Computed values

In the lab, BaTa2O6 (tetragonal, P4/mbm) shows a band gap of 3.8 eV.
Task: estimate the HSE06 result for barium metatantalate (BaTa₂O₆) in Fm-3m.
Answer: calculated smallest valence-to-conduction band separation at the same k-point 3.43 eV

Task: estimate the r2SCAN+U result for YNi₂InO₇ in Imma.
Answer: ΔH_f -1.74 eV atom⁻¹